monoclinic nickel phosphide NiP2 in P2_1/c by r²SCAN => minimum nearest-neighbour distance for Ni 2.170 Å